formula; case; theory; Si-Sn bond length of the newly formed bond in the product [Å]; Si-H bond length of the newly formed bond in the product [Å]
Ge(001)-(2×1):H; reaction SiCl2(g) + H* → SiHCl2* (insertion in a surface bond) at a surface Sn atom next to Ge, 2.56 nm² simulation cell; r2SCAN+rVV10; 2.58; 1.48